crystal & space group & system & functional & remark & result \\
\hline
SiH2Br2 surface species on ScSi(010) with Sc and Si in the topmost layer (axis lengths c < a < b) & - & - & optB88-vdW//rev-vdW-DF2 & the same calculation in rev-vdW-DF2 missed its lab check; an adsorbate has partly split; some starts fell apart, so it may be short-lived & ΔE_ads (negative for stable adsorption) -3.30 eV; formation energy taking HBr(g), SiH4(g) and H2(g) as reference states -4.87 eV \\
rutile GeO2 & P42/mnm & pair made of gallium incorporated on the germanium sublattice and fluorine incorporated on the oxygen sublattice, charge 0, atom: O with 2 Ge at 1.86 Å and 1 Ga at 1.93 Å, 1.9 Å from the defect & r²SCAN & - & ground-state Bader charge of O -1.30 e; shift in the QTAIM atomic charge of O from its value in the defect-free crystal -0.01 e \\
OH-terminated anatase TiO2(001) (4.7 terminal OH nm⁻²) & - & C atom (bonded to 3 H and C; one of 3 alike) of intact adsorbed NEt3, surface coverage 0.78 nm⁻² & r2SCAN+rVV10 & the real surface's full reconstruction is left out; at best metastable, as a reacted form is lower & carbon–hydrogen bond length 1.09 angstrom; C-C bond distance 1.52 angstrom; height along the surface normal, measured from the adsorbate-free slab's topmost heavy atom 1.4 angstrom \\
amorphous In-Ga oxide (In:Ga = 2:1) & - & O atom (bonded to 3 In and 1 Ga; 3.35 Å from the defect) at interstitial H (charge -1; as a hydroxyl; nearest metals In at 2.1 Å, In at 2.4 Å, In at 2.4 Å, In at 2.7 Å and In at 2.8 Å) & r²SCAN & such values missed their lab check; a learned potential made the glass; the structure isn't a minimum in HSE06; it may ionize in a larger cell; metals trap two of the electrons, and in HSE06 such forms are almost never as stable as charge +1 & ¹⁷O C_Q -1.84 MHz; quadrupolar asymmetry parameter ηQ 0.81 \\